compound	system	theory	remark	result
silanol-terminated SiO2(101) in the α-cristobalite structure, α_OH = 4.9 OH/nm² (single silanols only)	reaction Hf-O-H* + ZrCl4 → Hf-O-ZrCl3* + HCl (next cycle's ligand exchange; following O-H* + HfCl4 → O-HfCl3* + HCl and then O-HfCl3* + H2O → O-HfCl2(OH)* + HCl and then O-HfCl2(OH)* + H2O → O-HfCl(OH)2* + HCl and then O-HfCl(OH)2* + H2O → O-Hf(OH)3* + HCl; the grafted Hf is bonded to one O and one OH of the surface), surface cell area 1.63 nm²	rev-vdW-DF2//r2SCAN+rVV10	r2SCAN+rVV10 missed its lab check on barriers; a lower path may exist	activation barrier (from the adsorbed state) 1.05 eV; overall barrier (largest rise from any state to a later one, desorption included) 1.25 eV
MgZnO2 (Pmc21) with Al replacing 6.25% of the Zn atoms, i.e. 1.3×10²¹ Al atoms per cm³	ordered alloy, periodically repeated neutral dopants, lattice constants fixed at the undoped r2SCAN values, no SOC	TASK on r2SCAN geometries	the same calculation in HSE06 missed its lab check	Fermi level above the valence band edge 4.727 eV; rise of the absorption edge 0.960 eV; optical effective mass of the electrons 0.515 m_e; unscreened plasma energy 1.88 eV
amorphous 1:2:1 indium-gallium-zinc oxide	In atom (neighbours O at 2.06, 2.09, 2.20 and 2.28 Å; H at 1.78 Å; nearest metal Ga at 3.04 Å; 1.78 Å from the defect) at an O vacancy with one H 3.9 Å away (charge -1; as H on metal; the missing O was bonded to 1 In and 2 Ga; the metals nearest to the vacant site are In at 1.4 Å, Ga at 1.7 Å, Zn at 2.2 Å, Ga at 2.8 Å and Zn at 3.6 Å)	DFT-r2SCAN	such values missed their lab check, which had only other elements; a learned potential made the glass; metals trap two of the electrons, and in HSE06 such forms are almost never as stable as charge +1	quadrupole coupling C_Q of ¹¹⁵In -341 MHz; field-gradient asymmetry η 0.87
crystalline silicon (Fd-3m) with 3.9×10²⁰ cm⁻³ of beryllium impurities occupying 0.781% of the lattice sites	periodically repeated neutral dopants, lattice constants fixed at the undoped r2SCAN values, no SOC	TASK on r2SCAN geometries	not checked against measurements	spectral weight kept by the unfolded band (at the Fermi surface) 61 %; share of the band on Be (at the Fermi surface) 6.5 %; share of the band on the replaced atom before doping (at the Fermi surface) 0.8 %
gas-phase abstraction Rh(acac)3 + CH3 → Rh(CH3C(O)CHC(CH2)O)(acac)2 + CH4	acac: acetylacetonate	ωB97M-V//ωB97X-D3(BJ)	this method missed its lab check on activation energies	activation enthalpy at 298 K (from separated reactants, doublet path) 37.6 kJ/mol
hydroxylated hexagonal La2O3(0001) (10.0 OH/nm²)	surface O atom (bonded to 3 La, and to Zr of the adsorbate; 0.9 Å below the adsorbate-free surface's top heavy atom) beside the adsorbed product of the step O-H* + ZrCl4 → O-ZrCl3* + HCl, surface coverage 0.83 nm⁻²	r2SCAN+rVV10	one of several forms of this termination; the surface is metastable, as it has a lower form; the product may have lower forms	shortest bond length O-La 2.50 Å; longest bond length O-La 2.59 Å; bond length O-Zr (to the adsorbate) 1.94 Å
layered hexagonal GaN alloyed with Gd (33.3% of the cation sublattice), flat layers imposed	Ga32Gd16N48 SQS supercell, one configuration, coherent with wurtzite (0001) at -1% biaxial strain	r2SCAN+rVV10	-	effective coordination number of Ga 3.2; mean bond length of Ga 1.883 Å; effective coordination number of Gd 4.1; mean bond length of Gd 2.243 Å; effective coordination number of N 2.7; mean bond length of N 1.924 Å
low-density amorphous InGaZnO4 (5.24 g/cm³)	Ga atom (bonded to 4 O; 3.42 Å from the defect) at an O vacancy with one H 2.5 Å away (charge -1; as H on metal; the missing O was bonded to 1 In and 2 Zn; the metals nearest to the vacant site are Zn at 1.2 Å, In at 1.9 Å, Zn at 2.8 Å, Ga at 3.1 Å and Ga at 3.4 Å)	DFT-r2SCAN	not checked against measurements; a learned potential made the glass; metals trap two of the electrons, and in HSE06 such forms are almost never as stable as charge +1; without the cell's charged background, about 0.2 eV higher per unit of positive charge; with the core hole its sign may differ	initial-state Ga 1s binding-energy shift (relative to its element's mean in the defect-free film) -0.18 eV; initial-state Ga 1s binding-energy shift (relative to the same atom without the defect) -0.10 eV